First-principles data

With r²SCAN, we obtain for diffusion of the pair of substitutional Si and a vacancy on Ta sites along the (11-21) twin boundary in WC-type TaN (remark: not checked against measurements; not relaxed in its magnetic state) a migration barrier in the easiest direction minus the bulk's of -0.72 eV and a migration barrier in the easiest direction minus the bulk's, plus the segregation energy of -3.52 eV.